| Crystal | Space group | Functional | Result |
|---|---|---|---|
| CuRhSr2 | Amm2, #38 | r²SCAN | mean atoms-in-molecules (AIM) basin volume for Sr 22.1 Å^3; mean atoms-in-molecules (AIM) basin volume for Rh 35.4 Å^3; mean atoms-in-molecules (AIM) basin volume for Cu 27.6 Å^3 |
| FeMnSi2 | P4/mmm, #123 | r²SCAN | fractional change in magnetic moment per fractional change in volume 4.32; modulus of hydrostatic compression 250 GPa |
| Sn2Mn3Co3O16 | Cm, #8 | r2SCAN+U | stiffness matrix element C11 280 GPa; stiffness matrix element C12 95.6 GPa; stiffness matrix element C13 95.1 GPa; stiffness matrix element C22 286 GPa; stiffness matrix element C23 94.7 GPa; stiffness matrix element C33 205 GPa |
| C14 Ru2Lu | - | r²SCAN | density of electronic states at ε_F 1.00 per eV per atom |
| Ni3Ir2Zn | P-1 | r²SCAN | volume magnetization μ_0M 0.41 T; spin polarization at the Fermi level -27 % |
| InTl3At4 | I4/mmm, #139 | r2SCAN+rVV10 | conduction-band effective mass 0.25 m₀ |
| MgSc2Y | P4/mmm, #123 | r²SCAN | ε_2^inter(0.5 eV) 42; ε_2^inter(0.75 eV) 47; ε_2^inter(1 eV) 30; ε_2^inter(1.25 eV) 27; ε_2^inter(1.5 eV) 21; ε_2^inter(2 eV) 17 |
| MoNiPt2 | Pmmn | r²SCAN | unscreened intraband plasma energy 3.75 eV; smallest principal Drude plasma energy ħω_p 2.36 eV; solar absorptivity of the opaque material 35 %; visible light transmittance of a 10 nm film 8 %; hyperbolic window width 0.00 eV; average interband ε₂ between 800 and 2500 nm 49 |
| MgCrON | P4/mmm | r²SCAN | optical absorption per unit volume of a small spherical particle in water between 400 and 700 nm 6.1 μm²/μm³; optical absorption per unit volume of a small spherical particle in water between 700 and 1350 nm 3.5 μm²/μm³ |
| NiAs-type BeSe | - | r²SCAN | stiffness matrix element C11 151 GPa; stiffness matrix element C12 86.3 GPa; stiffness matrix element C13 40.5 GPa; stiffness matrix element C33 196 GPa; stiffness matrix element C44 5.8 GPa |
| Ca3RuN3 | Cmcm | HSE06 | computed direct band gap 0.92 eV |
| LaMgSn | P63/mmc | r²SCAN | V/N 28.8 Å^3/atom |